Simulation summary

| Compound | Symmetry | Theory | Remark | Average electron effective mass [m_0] |
|---|---|---|---|---|
| RbCdSbBr2Cl4 | C2, monoclinic | optB88-vdW | doubtful | 1.27 |
| Pb$_2$MgSSe$_2$ | Imm2 | HSE | - | 0.22 |
| ordered GaInTe$_{0.5}$S$_{1.5}$Se | P1 | WC | - | 0.16 |
| SrPbSSe | R3m | GGA-PBEsol | - | 0.22 |
| ordered NaIn$_{0.5}$Al$_{0.5}$SeS | C2 | TASK | - | 0.56 |
| TlInSeBr$_6$ | I$\bar{4}$ | TASK | - | 0.68 |
| silver aluminum ditelluride | P$\bar{4}$m2 | GGA-PBEsol | - | 0.09 |
| Ta2NbSe6H3 | Cm | DFT-LDA | doubtful | 0.56 |